Simulation summary

[DFT-r2SCAN] Hf3Ir2AuAl3 in P-62m, 193Ir Mössbauer spectrum: quadrupole splitting (Ir) = 6.83 mm/s, field gradient Vzz (Ir) = 44.3 ×10²¹ V/m², field gradient's asymmetry (Ir) = 0.00